Q: What does r²SCAN give for NiZrSb [Pnma]?
A: The energy of formation is -0.69 eV/atom.

Q: What does r2SCAN+rVV10 give for TlMo2Cl7 [P-1]?
A: The volume is 23.5 Å³/atom.